formula; symmetry; method; calculated Kane energy of the transition across the least direct gap [eV]; calculated height of the onset of absorption above the band gap [eV]; birefringence at 589 nm; refractive index at 589 nm
Ca2V3O8; C2/m; r2SCAN+U; 0.00; 0.45; 0.340; 2.20